We ran harmonic transition-state theory on r2SCAN+rVV10//rev-vdW-DF2 on the CHCHCHCHCHCHO* + O* → CHCHCCHCHCHO* + OH* step on the (100) surface of Rh (remark: the same calculation in rev-vdW-DF2 missed its lab check on barriers) and found that its log10 of the forward rate constant in site⁻¹ s⁻¹ at 200 °C and unit coverages is -3.0, its log10 of the forward rate constant in site⁻¹ s⁻¹ at 300 °C and unit coverages is -0.2, its log10 of the forward rate constant in site⁻¹ s⁻¹ at 400 °C and unit coverages is 1.8 and its log10 of the reverse reaction rate per site in s⁻¹ at unit coverages and 300 °C is -3.1. When Ir(acac)(CO)₂* → Ir(CH₃C(O)CC(CH₃)O)(CO)₂* + H* on Ir(111) with an O precoverage of 7.4 per nm² (1.61 nm² cell, acac: acetylacetonate) is calculated with harmonic transition-state theory on r2SCAN+rVV10//rev-vdW-DF2 (remark: the same calculation in rev-vdW-DF2 missed its lab check on clean surfaces' barriers; the barrier may be far too high, as the path may not begin at the reactant's lowest pose; may be too fast, as any rise to the separated fragments isn't counted), the log10 of the forward rate constant in s⁻¹ at 200 °C is -2.2, the log10 of the forward rate constant in s⁻¹ at 300 °C is 0.3 and the log10 of the forward rate constant in s⁻¹ at 400 °C is 2.1. We ran harmonic transition-state theory on RPBE//rev-vdW-DF2 on Al(N(CH₃)₂)2(C5H7O2)* → Al(N(CH₃)₂)2* + C5H7O2* on RuAl(110) (Al/Ru termination, C5H7O2 = acetylacetonate) (acac: acetylacetonate) (remark: the reactant is unbound in this method, so this means little) and found that its log10 of the forward rate constant in s⁻¹ at 200 °C is 9.4, its log10 of the forward rate constant in s⁻¹ at 300 °C is 10.2 and its log10 of the forward rate constant in s⁻¹ at 400 °C is 10.7. We ran harmonic transition-state theory on rev-vdW-DF2 on the reaction Al(N(CH3)2)2(dmap)* → Al(N(CH3)2)2* + dmap* on Al/Cu-terminated η2-CuAl(001) (axes b < c < a) (dmap: 1-dimethylamino-2-propoxide) (remark: this method missed its lab check on barriers; the barrier may be too low, as DFT didn't follow the whole path) and found that its log10 of the forward rate constant in s⁻¹ at 200 °C is 4.2, its log10 of the forward rate constant in s⁻¹ at 300 °C is 6.1, its log10 of the forward rate constant in s⁻¹ at 400 °C is 7.4, its log10 of the reverse reaction rate per site in s⁻¹ at unit coverages and 300 °C is 5.5 and its log10 of the fraction of gas-phase collisions with the surface that lead to reaction at 300 °C is 0.0. When the Mo(acac)2* + O* → Mo(acac)* + CH₃C(O)₂CHC(CH₃)O* step on molybdenum (111) (acac: acetylacetonate) is calculated with harmonic transition-state theory on rev-vdW-DF2 (remark: this method missed its lab check on barriers), the log10 of the forward rate constant in site⁻¹ s⁻¹ at 200 °C and unit coverages is -3.1, the log10 of the forward rate constant in site⁻¹ s⁻¹ at 300 °C and unit coverages is -0.3, the log10 of the forward rate constant in site⁻¹ s⁻¹ at 400 °C and unit coverages is 1.7 and the log10 of the reverse reaction rate per site in s⁻¹ at unit coverages and 300 °C is 5.4. We ran harmonic transition-state theory on r2SCAN+rVV10//rev-vdW-DF2 on adsorbed NH₃ reacting with adsorbed O to give adsorbed NH₂ plus adsorbed OH on the ZrSi₂(021) surface (axes c < a < b) terminated by Si (remark: the same calculation in rev-vdW-DF2 missed its lab check on barriers) and found that its log10 of the forward rate constant in site⁻¹ s⁻¹ at 200 °C and unit coverages is 8.7, its log10 of the forward rate constant in site⁻¹ s⁻¹ at 300 °C and unit coverages is 9.3, its log10 of the forward rate constant in site⁻¹ s⁻¹ at 400 °C and unit coverages is 9.8 and its log10 of the reverse reaction rate per site in s⁻¹ at unit coverages and 300 °C is 3.4. We ran harmonic transition-state theory on r2SCAN+rVV10//rev-vdW-DF2 on N₂H₄* + CH₃O* -> CH₃OH* + NH₂NH* on Hf/N-terminated HfN (100) (remark: the same calculation in rev-vdW-DF2 missed its lab check on barriers; a lower minimum lies just before the saddle) and found that its log10 of the forward rate constant in site⁻¹ s⁻¹ at 200 °C and unit coverages is 5.0, its log10 of the forward rate constant in site⁻¹ s⁻¹ at 300 °C and unit coverages is 6.3 and its log10 of the forward rate constant in site⁻¹ s⁻¹ at 400 °C and unit coverages is 7.2. We ran harmonic transition-state theory on optB88-vdW//rev-vdW-DF2 on H₂* → 2 H* on aluminum/rhodium-terminated RhAl(110) precovered with 6.9 chlorine atoms per square nanometre (1.01 nm² surface supercell) (remark: the same calculation in rev-vdW-DF2 missed its lab check on clean surfaces' barriers) and found that its log10 of the forward rate constant in s⁻¹ at 200 °C is 12.6, its log10 of the forward rate constant in s⁻¹ at 300 °C is 12.7, its log10 of the forward rate constant in s⁻¹ at 400 °C is 12.8 and its log10 of the reverse reaction rate per site in s⁻¹ at unit coverages and 300 °C is 11.0. We ran harmonic transition-state theory on RPBE//rev-vdW-DF2 on the reaction Ru(dmbd)(CO)3* + O* → Ru(CO)3* + CH3C(CH2)C(CH3)CH2O* on Ru(10-15) precovered with 5.9 O per nm² (1.69 nm² cell, dmbd: 2,3-dimethylbutadiene) (remark: the layer rearranges into a higher form than its reference, and a lower one may exist; the search may have missed a lower arrangement of the layer; only an estimate, as no saddle converged; may be too fast, as any rise to the separated fragments isn't counted) and found that its log10 of the forward rate constant in site⁻¹ s⁻¹ at 200 °C and unit coverages is 2.9, its log10 of the forward rate constant in site⁻¹ s⁻¹ at 300 °C and unit coverages is 5.4 and its log10 of the forward rate constant in site⁻¹ s⁻¹ at 400 °C and unit coverages is 7.1. When CH₃C(CH)NH₂* → CH₂C(CH)NH₂* + H* on Al/Cu-terminated θ-CuAl₂(101) is calculated with harmonic transition-state theory on RPBE//rev-vdW-DF2, the log10 of the forward rate constant in s⁻¹ at 200 °C is 0.4, the log10 of the forward rate constant in s⁻¹ at 300 °C is 2.5 and the log10 of the forward rate constant in s⁻¹ at 400 °C is 3.9. We ran harmonic transition-state theory on rev-vdW-DF2 on the decomposition of Si₂Cl₆* to SiCl₂SiCl₃* + Cl* over silicon-terminated TaSi₂(10-12) with preadsorbed fluorine (15.7 atoms/nm²) (1.53 nm² surface supercell) (remark: this method missed its lab check on clean surfaces' barriers; the surface itself rearranges; the layer rearranges into a lower form than its reference; the layer has a lower arrangement that the search missed; the barrier may be far too high, as the path may not begin at the reactant's lowest pose; counts from the reactant's rearranged layer; the top may be too high, as its layer is in a higher form than the reactant's; the search may have missed a lower arrangement of the layer; may include a further rebuilding of the surface; no saddle was found on the path; may be too fast, as any rise to the separated fragments isn't counted) and found that its log10 of the forward rate constant in s⁻¹ at 200 °C is -11.8, its log10 of the forward rate constant in s⁻¹ at 300 °C is -7.3 and its log10 of the forward rate constant in s⁻¹ at 400 °C is -4.1. We ran harmonic transition-state theory on optB88-vdW//rev-vdW-DF2 on the reaction Mo(cyclo[CCHCHCHCHCH])(C6H6)* → Mo(C6H6)* + cyclo[CCHCHCHCHCH]* on Mo/Si-terminated tetragonal MoSi2(110) (remark: the same calculation in rev-vdW-DF2 missed its lab check on barriers) and found that its log10 of the forward rate constant in s⁻¹ at 200 °C is 5.2, its log10 of the forward rate constant in s⁻¹ at 300 °C is 6.6, its log10 of the forward rate constant in s⁻¹ at 400 °C is 7.5 and its log10 of the reverse reaction rate per site in s⁻¹ at unit coverages and 300 °C is 7.5. When the reaction Ni(acac)2* → Ni(acac)* + acac* on Ni/Si-terminated NiSi(111) precovered with 3.9 CH3 per nm² (1.54 nm² cell, acac: acetylacetonate) is calculated with harmonic transition-state theory on r2SCAN+rVV10//rev-vdW-DF2 (remark: the same calculation in rev-vdW-DF2 missed its lab check on clean surfaces' barriers; the path may rise further; a lower path may have been missed; only an estimate, as no saddle converged; may be too fast, as any rise to the separated fragments isn't counted; DFT didn't follow the whole path), the log10 of the forward rate constant in s⁻¹ at 200 °C is 12.7, the log10 of the forward rate constant in s⁻¹ at 300 °C is 12.8 and the log10 of the forward rate constant in s⁻¹ at 400 °C is 12.9. We ran harmonic transition-state theory on r2SCAN+rVV10//rev-vdW-DF2 on the bond scission of adsorbed Al(CH₂CHCH₂)Cl₂ that gives AlCl₂* and CH₂CHCH₂* on the Al-terminated (10-11) surface of Ni₂Al₃ (remark: the same calculation in rev-vdW-DF2 missed its lab check on barriers) and found that its log10 of the forward rate constant in s⁻¹ at 200 °C is 7.5, its log10 of the forward rate constant in s⁻¹ at 300 °C is 8.4, its log10 of the forward rate constant in s⁻¹ at 400 °C is 9.1, its log10 of the reverse reaction rate per site in s⁻¹ at unit coverages and 300 °C is 6.8 and its log10 of the fraction of gas-phase collisions with the surface that lead to reaction at 300 °C is 0.0. When the elementary step Al(CH₃)₂Cl* → Al(CH₃)₂* + Cl* on Al₃Sc(111) (Al/Sc termination, Br precoverage 7.7 nm⁻²) (1.16 nm² surface supercell) is calculated with harmonic transition-state theory on r2SCAN+rVV10//rev-vdW-DF2 (remark: the same calculation in rev-vdW-DF2 missed its lab check on clean surfaces' barriers; the saddle has no imaginary mode on a rigid slab; the saddle is mainly another motion than the bond's breaking; may be too fast, as any rise to the separated fragments isn't counted), the log10 of the forward rate constant in s⁻¹ at 200 °C is -0.1, the log10 of the forward rate constant in s⁻¹ at 300 °C is 1.8 and the log10 of the forward rate constant in s⁻¹ at 400 °C is 3.1. We ran harmonic transition-state theory on RPBE//rev-vdW-DF2 on the reaction SiH2Cl2* → SiH2Cl* + Cl* on Si-terminated CoSi2(111) precovered with 0.7 iPr-dad per nm² (1.49 nm² cell, iPr-dad: 1,4-diisopropyl-1,4-diazabutadiene) (remark: the reactant is unbound in this method, so this means little) and found that its log10 of the forward rate constant in s⁻¹ at 200 °C is 3.8, its log10 of the forward rate constant in s⁻¹ at 300 °C is 5.2 and its log10 of the forward rate constant in s⁻¹ at 400 °C is 6.2. When the surface reaction cyclo[C(CH₃)(SiH)CHCHCHCH]* → cyclo[C(CH₃)(Si)CHCHCHCH]* + H* over the Si-terminated (210) facet of HfSi (axes b < c < a) is calculated with harmonic transition-state theory on RPBE//rev-vdW-DF2, the log10 of the forward rate constant in s⁻¹ at 200 °C is 7.3, the log10 of the forward rate constant in s⁻¹ at 300 °C is 8.4, the log10 of the forward rate constant in s⁻¹ at 400 °C is 9.2 and the log10 of the reverse reaction rate per site in s⁻¹ at unit coverages and 300 °C is 10.9. When AlH(CH₃)₂* dissociating into Al(CH₃)₂* and H* on Al/Ni-terminated NiAl (110) precovered with 2.4 1-dimethylamino-2-propoxide per square nanometre (1.64 nm² cell, dmap: 1-dimethylamino-2-propoxide) is calculated with harmonic transition-state theory on optB88-vdW//rev-vdW-DF2 (remark: the same calculation in rev-vdW-DF2 missed its lab check on clean surfaces' barriers; the layer rearranges into a higher form than its reference, and a lower one may exist; an adsorbed state may be short-lived; the layer has a lower arrangement that the search missed; only an estimate, as no saddle converged), the log10 of the forward rate constant in s⁻¹ at 200 °C is 12.9, the log10 of the forward rate constant in s⁻¹ at 300 °C is 12.8 and the log10 of the forward rate constant in s⁻¹ at 400 °C is 12.7. We ran harmonic transition-state theory on r2SCAN+rVV10//rev-vdW-DF2 on the reaction SiCl4* → SiCl3* + Cl* on Ni-terminated δ-Ni2Si(100) (axes b < a < c) precovered with 5.7 Cl per nm² (1.05 nm² cell) (remark: the same calculation in rev-vdW-DF2 missed its lab check on clean surfaces' barriers; DFT didn't follow the whole path; may be too fast, as any rise to the separated fragments isn't counted) and found that its log10 of the forward rate constant in s⁻¹ at 200 °C is 3.7, its log10 of the forward rate constant in s⁻¹ at 300 °C is 5.2 and its log10 of the forward rate constant in s⁻¹ at 400 °C is 6.2. We ran harmonic transition-state theory on r2SCAN+rVV10//rev-vdW-DF2 on the reaction MoOI3* → MoI3* + O* on Si-terminated Mo5Si3(110) (remark: the same calculation in rev-vdW-DF2 missed its lab check on barriers) and found that its log10 of the forward rate constant in s⁻¹ at 200 °C is 10.9, its log10 of the forward rate constant in s⁻¹ at 300 °C is 11.3, its log10 of the forward rate constant in s⁻¹ at 400 °C is 11.5 and its log10 of the reverse reaction rate per site in s⁻¹ at unit coverages and 300 °C is -1.2. When the reaction cyclo[CCCHCHCHCH]* → cyclo[CCCCHCHCH]* + H* on Si-terminated tetragonal WSi2(112) precovered with 14.5 Si per nm² (1.24 nm² surface supercell) is calculated with harmonic transition-state theory on rev-vdW-DF2 (remark: this method missed its lab check on clean surfaces' barriers; the surface itself rearranges; an adsorbed state may be short-lived; the barrier may be far too high, as the path may not begin at the reactant's lowest pose; the search may have missed a lower arrangement of the layer), the log10 of the forward rate constant in s⁻¹ at 200 °C is -8.7, the log10 of the forward rate constant in s⁻¹ at 300 °C is -5.0 and the log10 of the forward rate constant in s⁻¹ at 400 °C is -2.3. We ran harmonic transition-state theory on RPBE//rev-vdW-DF2 on the splitting of surface-bound SiF₃N(CH₃)₂ into surface-bound SiF₂N(CH₃)₂ and one fluorine adatom on the silicon/titanium-terminated (131) face of C54 TiSi₂ (a-axis shortest, c-axis longest) (remark: DFT didn't follow the whole path) and found that its log10 of the forward rate constant in s⁻¹ at 200 °C is 8.1, its log10 of the forward rate constant in s⁻¹ at 300 °C is 8.8, its log10 of the forward rate constant in s⁻¹ at 400 °C is 9.3, its log10 of the reverse reaction rate per site in s⁻¹ at unit coverages and 300 °C is -2.8 and its log10 of the fraction of gas-phase collisions with the surface that lead to reaction at 300 °C is -9.0. We ran harmonic transition-state theory on rev-vdW-DF2 on cyclo[CCHCH₂CH₂CHCHCH₂CH]_ad + O_ad → cyclo[CCH₂CH₂CHCCHCH₂CH]_ad + OH_ad on the (111) surface of Pt (remark: this method missed its lab check on barriers) and found that its log10 of the forward rate constant in site⁻¹ s⁻¹ at 200 °C and unit coverages is 0.9, its log10 of the forward rate constant in site⁻¹ s⁻¹ at 300 °C and unit coverages is 3.0, its log10 of the forward rate constant in site⁻¹ s⁻¹ at 400 °C and unit coverages is 4.5 and its log10 of the reverse reaction rate per site in s⁻¹ at unit coverages and 300 °C is 0.4. When the ZrHBr₃* → ZrBr₃* + H* step on Al-terminated D0₂₃-ZrAl₃(110) is calculated with harmonic transition-state theory on r2SCAN+rVV10//rev-vdW-DF2 (remark: the same calculation in rev-vdW-DF2 missed its lab check on barriers), the log10 of the forward rate constant in s⁻¹ at 200 °C is 6.0, the log10 of the forward rate constant in s⁻¹ at 300 °C is 7.3, the log10 of the forward rate constant in s⁻¹ at 400 °C is 8.3 and the log10 of the reverse reaction rate per site in s⁻¹ at unit coverages and 300 °C is 12.0.